First-principles data

| crystal | symmetry | case | theory | remark | Griffith work of fracture after relaxation in a 1×1 in-plane cell (both fracture surfaces together) [J m-2] |
|---|---|---|---|---|---|
| Zn | P63/mmc | cleavage fracture on (11-20) planes, cut across the 1.30 Å interlayer gap | RPBE on rescaled r²SCAN geometries | not checked against measurements; may depend on the slab's thickness | 1.329 |